Computed values

Within r²SCAN-L, Se_C in hexagonal vanadium gallium carbide V₂GaC (No. 194) (1-in-8 replacement) (remark: doubtful: it includes the strain energy of another functional's geometry) is found to have a substitutional energy of 3.96 eV.

Within PET-OMat-S+D3(BJ) (machine-learned potential), Ru_Sc in wolframite-type scandium niobate (1-in-4 replacement) is found to have a substitutional energy of 7.93 eV.

Within SevenNet-l3i5 (machine-learned potential), P_O (next to 4 Ta) in trigonal magnesium tantalum oxide Mg₃Ta₆O₁₁ (No. 164) (1-in-22 replacement) is found to have a substitutional energy of 4.71 eV.

Te_S (next to 1 Cu and 3 Ti) in rhombohedral copper titanium chromium sulfide Cu₂Ti₃CrS₈ (No. 166) (1-in-16 replacement) was studied in HSE06 (remark: not the ground state; doubtful), where its substitutional energy equals 1.49 eV.

I_Se in a sheet of ordered GaSe₀.₅S₀.₅ (1-in-8 replacement) was studied in PET-OMat-S (machine-learned potential), where its substitutional energy equals 0.82 eV.

Within HSE06, Co_Pd in cubic yttrium palladium boride Y₂Pd₆B (No. 225) (1-in-24 replacement) (remark: doubtful: it includes the strain energy of another functional's geometry) is found to have a substitutional energy of 1.78 eV.

Within r2SCAN, Cd substituting for Ni in PdNiGe (P4/nmm) (1 in 8) is found to have a substitutional energy of 2.52 eV.

Within MACE-MPA-0 (machine-learned potential), Y substituting for Zr in ZrTiIr (C2/m) (1 in 12) is found to have a substitutional energy of 0.59 eV.

Within r2SCAN, V substituting for Ge in ZrGeO4 (I41/a) (1 in 8) is found to have a substitutional energy of -2.15 eV.

Within r²SCAN+SOC, Nb_Si in β-molybdenum disilicide (No. 180) (1-in-18 replacement) (remark: doubtful: it includes the strain energy of another functional's geometry) is found to have a substitutional energy of 2.23 eV.

Within r2SCAN, Ba_Ca in orthorhombic intermetallic Ca₂AgGa₆Sn (No. 21) (1-in-6 replacement) is found to have a substitutional energy of -0.30 eV.

Hf substituting for Zr (13-fold site) in Zr4MoIn3 (P4/mmm) (1 in 16) was studied in PET-MAD-S 1.6 (machine-learned potential), where its substitutional energy equals 0.02 eV.

Within r²SCAN+rVV10, Pd substituting for Au (site 2 of 4) in Au9AgIn2 (P4/mmm) (1 in 18) (remark: doubtful: it includes the strain energy of another functional's geometry) is found to have a substitutional energy of -0.82 eV.

Si substituting for As (next to 4 Ga) in InGa2P2As (Pmm2) (1 in 4) was studied in MACE-MPA-0 (machine-learned potential), where its substitutional energy equals 1.08 eV.

Pb_Bi in hexagonal intermetallic LaNiBi (No. 194) (1-in-12 replacement) was studied in PBEsol, where its substitutional energy equals 0.74 eV.

Sn_Sb (site 2 of 2) in trigonal Ga₆P₃AsSb₂ (No. 156) (1-in-6 replacement) was studied in r2SCAN, where its substitutional energy equals 0.67 eV.

Within PET-OMAD-S (machine-learned potential), Al_Ga in rhombohedral yttrium gallium nitride Y₃GaN (No. 166) (1-in-7 replacement) is found to have a substitutional energy of 0.30 eV.

Si_C in hexagonal TiZrCSe (No. 186) (1-in-8 replacement) was studied in r²SCAN+SOC, where its substitutional energy equals 1.94 eV.

Within HSE06, B_N (next to 5 Sc and 1 Ti) in tetragonal scandium titanium nitride Sc₂TiN₃ (No. 139) (1-in-15 replacement) is found to have a substitutional energy of 4.41 eV.

Y substituting for Hf in HfVMn4 (F-43m) (1 in 4) was studied in r2SCAN (remark: doubtful), where its substitutional energy equals 1.18 eV.

Bi_Se in monoclinic GaInAg₂Se₂Te₂ (No. 5) (1-in-8 replacement) was studied in mBEEF (remark: doubtful: it includes the strain energy of another functional's geometry), where its substitutional energy equals 1.62 eV.

Within r2SCAN, Eu_Sr in orthorhombic intermetallic Sr₂Ag₄ZnSn₃ (No. 21) (1-in-6 replacement) is found to have a substitutional energy of -0.08 eV.

Within PBEsol, Pb substituting for Bi in Sc4BiAs2 (P21/m) (1 in 4) is found to have a substitutional energy of 0.61 eV.

Within AM05, Ti_Sc in monoclinic intermetallic Sc₄Zr (No. 12) (1-in-24 replacement) (remark: doubtful: it includes the strain energy of another functional's geometry) is found to have a substitutional energy of 0.30 eV.

Sb_Bi in orthorhombic lanthanum scandium bismuth oxide LaSc₂BiO₆ (No. 25) (1-in-4 replacement) was studied in r2SCAN, where its substitutional energy equals -0.21 eV.

S_As (site 4 of 4) in triclinic Al₇P₃As₄ (No. 1) (1-in-8 replacement) was studied in GAM, where its substitutional energy equals 0.46 eV.

Substitutional vanadium on the Si site (site 1 of 3) in trigonal GeSi₅C₅Sn (No. 143) (1-in-15 replacement) was studied in r²SCAN+D3(BJ)-ATM (remark: doubtful: it includes the strain energy of another functional's geometry), where its substitutional energy equals 1.43 eV.

Bi substituting for Sb (site 8 of 8) in InGa7Sb8 (Cm) (1 in 24) was studied in SevenNet-0 (machine-learned potential), where its substitutional energy equals 0.32 eV.

Within HSE06, Rh substituting for Pt in Pt (I4/mmm) (1 in 32) (remark: doubtful: it includes the strain energy of another functional's geometry) is found to have a substitutional energy of 0.08 eV.

B substituting for C (site 3 of 3) in Si6C5Ge (C222) (1 in 20) was studied in PET-OMat-S (machine-learned potential), where its substitutional energy equals 0.43 eV.

Within MACE-MPA-0 (machine-learned potential), Pb_As (site 1 of 2) in hexagonal Sc₄As₃Te (No. 194) (1-in-18 replacement) is found to have a substitutional energy of 2.77 eV.

Ni_Co in trigonal intermetallic CoAuSn₂ (No. 164) (1-in-9 replacement) was studied in r2SCAN, where its substitutional energy equals -0.67 eV.